We ran DFT-HSE06 on Cu<sub>2</sub>ZnY<sub>2</sub>S<sub>5</sub> in Cm, monoclinic and found that its calculated bandgap energy is 2.23 eV.

When Ba<sub>3</sub>As<sub>2</sub>S<sub>8</sub> in P-3m1, trigonal ((0001) in-plane biaxial strain of -1.5%) is calculated with DD-r2SCANH, the calculated bandgap energy is 2.60 eV.

We ran DFT-PBEsol on stannite Cu2ZnGeS4 in I-42m and found that its calculated bandgap energy is 0.38 eV. When it is measured, the band gap is 2.25 eV (stannite, 300 K, direct).

We ran DD-r2SCANH on C<sub>2</sub>N<sub>2</sub>Se<sub>3</sub> in Pnma, orthorhombic (P = 1 GPa) and found that its calculated bandgap energy is 3.63 eV.

We ran DFT-HSE06 on AgInSe2 in P42/m (-1% uniaxial strain along [100]) and found that its calculated bandgap energy is 3.19 eV. As measured, unstrained AgInSe2 (chalcopyrite, I-42d) has a band gap of 1.2 eV (direct).

When VCu<sub>3</sub> in P4/mmm, tetragonal is calculated with DFT-HSE06, the calculated bandgap energy is 0.00 eV.

We ran PBEsol+DMFT on MnCo<sub>3</sub>Al<sub>2</sub> in P-3m1, trigonal and found that its calculated bandgap energy is 0.00 eV.

When NiPtTe<sub>10</sub> in C2/m, monoclinic is calculated with DFT-HSE06, the calculated bandgap energy is 0.00 eV.

We ran MS-PBEl on rutile vanadium dioxide in P4<sub>2</sub>/mnm, tetragonal (shear strain of +2.4% between the [110] and [001] directions) and found that its calculated bandgap energy is 0.00 eV. As measured, unstrained VO2 (monoclinic, P21/c) has an optical gap of 0.62 eV (semiconducting phase, just below the 340 K transition, optical measurements).

When Y<sub>2</sub>CoNi<sub>3</sub>Si<sub>4</sub> in P-4m2, tetragonal ((100) in-plane biaxial strain of +1.5%) is calculated with DFT-PBEsol, the calculated bandgap energy is 0.00 eV.

When Nb<sub>4</sub>AlN<sub>3</sub> in P6<sub>3</sub>/mmc, hexagonal is calculated with DFT-HSE06, the calculated bandgap energy is 0.00 eV.

When MgHg<sub>2</sub>Te<sub>3</sub> in Cc, monoclinic is calculated with B3LYP, the calculated bandgap energy is 1.13 eV.

We ran DFT-HSE06 on LaSc<sub>3</sub>As<sub>4</sub>S<sub>4</sub> in Pm, monoclinic and found that its calculated bandgap energy is 0.43 eV.

We ran DFT-PBEsol on Ge5C3 in P-43m and found that its calculated bandgap energy is 0.00 eV.

We ran DFT-HSE06 on Ag<sub>5</sub>Se<sub>2</sub>Cl in C2/m, monoclinic and found that its calculated bandgap energy is 1.79 eV.

When mercury dichloride in Pnma, orthorhombic is calculated with evGW0@r2SCAN, the calculated bandgap energy is 5.78 eV. In experiments on HgCl2 (Pnma), the band gap is 4.4 eV.

We ran r2SCAN+D3(BJ) on HfTiMo<sub>2</sub>O<sub>10</sub> in P-1, triclinic (same cell size and shape as HfZrMo<sub>2</sub>O<sub>10</sub>) and found that its calculated bandgap energy is 2.51 eV.

When Na<sub>3</sub>BrI<sub>2</sub> in Cc, monoclinic (P1-ordered, unlike-pair fraction 56%) is calculated with PBEsol+D3(BJ), the calculated bandgap energy is 3.86 eV.

When Ca4Ni4Al in C2/m (+0.75% biaxial strain in the (010) plane) is calculated with DFT-HSE06, the calculated bandgap energy is 0.00 eV.

We ran MS0 on Cd<sub>4</sub>Zn<sub>4</sub>Se<sub>7</sub>Te in Pmm2, orthorhombic (shear strain of +4.5% between the [001] and [100] directions) and found that its calculated bandgap energy is 0.97 eV.

When carbon dioxide-III ((010) plane strained biaxially by +2.25%, remaining dimensions unchanged) is calculated with DD-RSH-CAM, the calculated bandgap energy is 12.51 eV.

We ran HSE06+D3 on HfS3 in P21/m (-1.5% uniaxial strain along [100]) and found that its calculated bandgap energy is 1.91 eV. In the lab, unstrained HfS3 (ZrSe3 type, P21/m) shows an optical gap of 2.8 eV (optical absorption).

When TaW<sub>2</sub>Al<sub>5</sub> in P4/mmm, tetragonal is calculated with DFT-HSE06, the calculated bandgap energy is 0.00 eV.

When BaTi2PbO6 in P4/mmm is calculated with rMS-RPBEl, the calculated bandgap energy is 2.19 eV.